Calculated properties

We ran HSE06 hybrid DFT on La on Al's site next to Si on Al's site in alpha-Al2O3 (R-3c) (charge 0, spin 1/2, about C1 symmetry, nucleus: O with 2 Al at 1.71 to 1.80 Å and 1 La at 2.09 Å, 2.35 Å from the atom with the most spin) (remark: this charge is never the stable one) and found that its isotropic ¹⁷O HFCC is -102 MHz, its uniaxial hyperfine constant b of the oxygen-17 nucleus (A∥ = a + 2b) is -14.2 MHz, its CQ(¹⁷O) is 2.99 MHz, its asymmetry parameter η is 0.58, its ∫(ρ↑ − ρ↓) dV over the atom's Voronoi cell is 0.109 electrons and its s-orbital spin population in the atom's PAW sphere is 0.011 electrons. When the N_O-Na_i complex in alpha-quartz SiO2 (charge -1, spin 1/2, about C1 symmetry, nucleus: O with 2 Si at 1.59 to 1.66 Å, 1.66 Å from the atom with the most spin) is calculated with PBEsol on HSE06 geometries (remark: this charge is never the stable one), the isotropic ¹⁷O HFCC is -20.0 MHz, the uniaxial hyperfine constant b of the oxygen-17 nucleus (A∥ = a + 2b) is -1.87 MHz, the CQ(¹⁷O) is -5.11 MHz and the ∫(ρ↑ − ρ↓) dV over the atom's Voronoi cell is 0.016 electrons. When the La_Zr-V_O complex in ordered Hf0.5Zr0.5O2 (Pc) (polar orthorhombic phase, Hf and Zr in alternate (001) planes, charge 0, spin 1/2, on the O site with 1 Hf and 2 Zr at a mean 2.11 Å, about C1 symmetry, nucleus: O with 2 Hf at 2.05 to 2.13 Å and 1 Zr at 2.17 Å, 2.13 Å from the atom with the most spin) is calculated with r2SCAN on HSE06 geometries (remark: in a test radical the isotropic part was over 25% off the all-electron value), the isotropic ¹⁷O HFCC is -8.69 MHz and the uniaxial hyperfine constant b of the oxygen-17 nucleus (A∥ = a + 2b) is -1.95 MHz. When a Rh_Ti center in rutile TiO2 (P42/mnm) (charge 0, spin 1/2, about C2h symmetry, nucleus: O with 3 Ti at 1.94 to 1.98 Å, 4.08 Å from the atom with the most spin, mean of 4 alike, the lower in isotropic coupling's size of 2 such) is calculated with DD-PBE0 on HSE06 geometries, the isotropic ¹⁷O HFCC is -0.48 MHz, the uniaxial hyperfine constant b of the oxygen-17 nucleus (A∥ = a + 2b) is -0.70 MHz, the CQ(¹⁷O) is 1.45 MHz and the ∫(ρ↑ − ρ↓) dV over the atom's Voronoi cell is 0.003 electrons. We ran DD-PBE0 on HSE06 geometries on Hf on La's site next to interstitial O in hexagonal La2O3 (P-3m1) (charge +2, spin 1/2, about C1 symmetry, nucleus: O with 1 Hf at 2.05 Å and 3 La at 2.43 to 3.03 Å, 2.43 Å from the atom with the most spin) and found that its isotropic ¹⁷O HFCC is -41.9 MHz, its uniaxial hyperfine constant b of the oxygen-17 nucleus (A∥ = a + 2b) is -42.1 MHz, its CQ(¹⁷O) is -4.78 MHz and its ∫(ρ↑ − ρ↓) dV over the atom's Voronoi cell is 0.262 electrons. When P on Si's site in ZrSiO4 (I41/amd) (charge 0, spin 1/2, about Cs symmetry, nucleus: O with 1 P at 1.52 Å and 2 Zr at 2.28 to 2.31 Å, 2.28 Å from the atom with the most spin) is calculated with PBEsol on HSE06 geometries (remark: this charge is never the stable one; not a gapped ground state in this method), the isotropic ¹⁷O HFCC is 4.92 MHz, the uniaxial hyperfine constant b of the oxygen-17 nucleus (A∥ = a + 2b) is -0.15 MHz, the CQ(¹⁷O) is -4.91 MHz and the ∫(ρ↑ − ρ↓) dV over the atom's Voronoi cell is 0.024 electrons. When the Al_Zr-H_i complex in baddeleyite (ZrO2) (charge -1, spin 1/2, about C1 symmetry, nucleus: O with 4 Zr at 2.16 to 2.28 Å, 2.18 Å from the atom with the most spin) is calculated with PBEsol on HSE06 geometries (remark: this charge is never the stable one), the isotropic ¹⁷O HFCC is 1.78 MHz, the uniaxial hyperfine constant b of the oxygen-17 nucleus (A∥ = a + 2b) is -5.11 MHz and the ∫(ρ↑ − ρ↓) dV over the atom's Voronoi cell is 0.061 electrons. When the Hf_Ga-Li_Ga complex in monoclinic Ga2O3 (charge 0, spin 1/2, on the Ga site with 6 O at a mean 2.00 Å and the Ga site with 6 O at a mean 2.00 Å, about C1 symmetry, nucleus: O with 2 Ga at 1.90 to 2.06 Å and 1 Li at 2.13 Å, with the most spin) is calculated with r2SCAN on HSE06 geometries (remark: in a test radical the isotropic part was over 25% off the all-electron value), the isotropic ¹⁷O HFCC is -95.1 MHz and the uniaxial hyperfine constant b of the oxygen-17 nucleus (A∥ = a + 2b) is -118 MHz. We ran DD-PBE0 on HSE06 geometries on a Cd_In center in c-In2O3 (charge +1, spin 1, on the In site with 6 O at a mean 2.19 Å, about C2 symmetry, nucleus: O with 3 In at 2.16 to 2.19 Å and 1 Cd at 2.25 Å, 2.84 Å from the atom with the most spin, mean of 2 alike) (remark: a lower, rearranged state exists) and found that its isotropic ¹⁷O HFCC is -5.66 MHz, its uniaxial hyperfine constant b of the oxygen-17 nucleus (A∥ = a + 2b) is -10.2 MHz, its CQ(¹⁷O) is -2.36 MHz and its ∫(ρ↑ − ρ↓) dV over the atom's Voronoi cell is 0.123 electrons. We ran PBEsol on HSE06 geometries on the Sc_Hf-Si_Hf complex in monoclinic HfO2 (P21/c) (charge -2, spin 1/2, about C1 symmetry, nucleus: O with 1 Si at 1.68 Å, 1 Hf at 2.09 Å and 1 Sc at 2.15 Å, 1.68 Å from the atom with the most spin) and found that its isotropic ¹⁷O HFCC is -30.3 MHz, its uniaxial hyperfine constant b of the oxygen-17 nucleus (A∥ = a + 2b) is -8.04 MHz, its CQ(¹⁷O) is -2.30 MHz and its ∫(ρ↑ − ρ↓) dV over the atom's Voronoi cell is 0.050 electrons. We ran DD-PBE0 on HSE06 geometries on Os on Mg's site in MgO (Fm-3m) (charge +1, spin 1/2, about D4h symmetry, nucleus: O with 1 Os at 2.07 Å and 5 Mg at 2.13 to 2.16 Å, 2.07 Å from the atom with the most spin, mean of 4 alike) and found that its isotropic ¹⁷O HFCC is -3.23 MHz, its uniaxial hyperfine constant b of the oxygen-17 nucleus (A∥ = a + 2b) is -8.50 MHz, its CQ(¹⁷O) is -3.87 MHz and its ∫(ρ↑ − ρ↓) dV over the atom's Voronoi cell is 0.051 electrons. We ran HSE06 hybrid DFT on the Zr_Y-O_i complex in C-type Y2O3 (charge 0, spin 1/2, on the Y site with 6 O at a mean 2.28 Å, about C1 symmetry, nucleus: O with 4 Y at 2.23 to 2.32 Å, 2.82 Å from the atom with the most spin) (remark: this charge is never the stable one) and found that its isotropic ¹⁷O HFCC is -5.48 MHz, its uniaxial hyperfine constant b of the oxygen-17 nucleus (A∥ = a + 2b) is -4.60 MHz, its CQ(¹⁷O) is -0.72 MHz, its asymmetry parameter η is 0.62, its ∫(ρ↑ − ρ↓) dV over the atom's Voronoi cell is 0.025 electrons and its s-orbital spin population in the atom's PAW sphere is 0.001 electrons. We ran HSE06 hybrid DFT on the Al_Si-Si_Hf complex in hafnon (HfSiO4) (charge -2, spin 1/2, about C1 symmetry, nucleus: O with 2 Si at 1.65 to 1.76 Å and 1 Hf at 2.35 Å, 1.76 Å from the atom with the most spin) and found that its isotropic ¹⁷O HFCC is -86.9 MHz, its uniaxial hyperfine constant b of the oxygen-17 nucleus (A∥ = a + 2b) is -7.74 MHz, its CQ(¹⁷O) is -4.81 MHz, its asymmetry parameter η is 0.77, its ∫(ρ↑ − ρ↓) dV over the atom's Voronoi cell is 0.052 electrons and its s-orbital spin population in the atom's PAW sphere is 0.009 electrons. When Hg on Ge's site in rutile GeO2 (P42/mnm) (charge +1, spin 1/2, about D2h symmetry, nucleus: O with 3 Ge at 1.86 to 1.89 Å, 4.38 Å from the atom with the most spin, mean of 2 alike) is calculated with PBEsol on HSE06 geometries, the isotropic ¹⁷O HFCC is -15.0 MHz, the uniaxial hyperfine constant b of the oxygen-17 nucleus (A∥ = a + 2b) is -7.32 MHz, the CQ(¹⁷O) is 7.94 MHz and the ∫(ρ↑ − ρ↓) dV over the atom's Voronoi cell is 0.042 electrons. We ran DD-PBE0 on HSE06 geometries on a Mn_Ti center in tetragonal SrTiO3 (I4/mcm) (charge -1, spin 2, about C1 symmetry, nucleus: O with 1 Ti at 1.88 Å, 1 Mn at 1.98 Å and 4 Sr at 2.67 to 2.83 Å, 1.98 Å from the atom with the most spin) (remark: some of the distortion may be the host's own) and found that its isotropic ¹⁷O HFCC is -2.78 MHz, its uniaxial hyperfine constant b of the oxygen-17 nucleus (A∥ = a + 2b) is 0.48 MHz, its CQ(¹⁷O) is -2.27 MHz and its ∫(ρ↑ − ρ↓) dV over the atom's Voronoi cell is 0.023 electrons. When K on Zn's site in wurtzite ZnO (P63mc) (charge 0, spin 1/2, about Cs symmetry, nucleus: O with 4 Zn at 1.93 to 1.99 Å, 2.85 Å from the atom with the most spin, mean of 2 alike) is calculated with PBEsol on HSE06 geometries (remark: another electronic state than HSE06's), the isotropic ¹⁷O HFCC is -0.93 MHz, the uniaxial hyperfine constant b of the oxygen-17 nucleus (A∥ = a + 2b) is -6.76 MHz, the CQ(¹⁷O) is -0.64 MHz and the ∫(ρ↑ − ρ↓) dV over the atom's Voronoi cell is 0.040 electrons.